With PBEsol ΔSCF on r2SCAN geometries, we obtain for a Ti atom (bonded to 3 N at 2.07 to 2.13 Å, 1 O at 2.16 Å and 1 Hf at 3.43 Å; 2.0 Å from the defect's centre; in the electrode's outer plane that the polarization points away from) at an O vacancy (1.4 Å outside the electrode's outer plane that the polarization points away from) in a stack of o-Hf0.5Zr0.5O2 layer with a TiN(111) electrode on each side (remark: atoms' shifts narrowly missed their lab check; one small model of the interface; the stack's own moments are left out) a Ti 2p3/2 BE (vs. EF, calibrated to one measured line) of 455.15 eV, a ΔEB(Ti 2p) relative to the electrode-interior average without the defect of -0.41 eV, a Ti 2p binding energy shift due to initial-state effects, relative to the line averaged over the electrode interior before the defect is introduced of -0.34 eV and a screening contribution to the Ti 2p binding-energy shift, referenced to the average inside the electrode of the defect-free stack of -0.07 eV. With PBEsol ΔSCF on r2SCAN+rVV10 geometries, we obtain for a surface Ti atom (bonded to 5 O, and to N of the adsorbate; 0.6 Å below the adsorbate-free surface's top heavy atom) beside intact adsorbed SiMe3(NMe2) on clean anatase TiO2(101) surface (areal coverage of 0.86 per square nanometer) (remark: its lab check passed, but had no case like this; its calibration, in a metal, may not carry over; less sure, as electrons probably drifted into a level that the hole pulls down; less sure for a transition metal in a compound) a Ti 2p3/2 core ionization energy (relative to the vacuum level of the surface with no adsorbate, calibrated using one experimental peak) of 462.93 eV. With PBEsol ΔSCF on r2SCAN+rVV10 geometries, we obtain for a surface Ti atom (bonded to 8 Si, and to N of the adsorbate; 0.1 Å above the adsorbate-free surface's top heavy atom; one of 2 alike) beside intact adsorbed Ti(NMe2)4 on clean C54-TiSi2(001) slab (areal coverage of 0.64 per square nanometer) (remark: its lab check passed, but had no case like this; the thin slab distorts; the surface is metastable, as it has a lower form; partly dissociated, with a bond stretched by over 18%; its calibration, in a metal, may not carry over) a Ti 2p3/2 binding energy (referenced to the Fermi level, calibrated to one measured line) of 454.12 eV. With PBEsol ΔSCF on r2SCAN+rVV10 geometries, we obtain for a surface Ti atom (bonded to 5 N, and to Cl of the adsorbate; 0.1 Å below the adsorbate-free surface's top heavy atom; one of 2 alike) beside the adsorbed product of the step TiCl3* → TiCl2* + Cl* (earlier: TiCl4 dissociates at its bond to Cl) on clean (100)-oriented TiN surface (areal coverage of 0.86 per square nanometer) (remark: its lab check passed, but had no case like this; its calibration, in a metal, may not carry over; the product may have lower forms) a Ti 2p3/2 binding energy (referenced to the Fermi level, calibrated to one measured line) of 454.85 eV.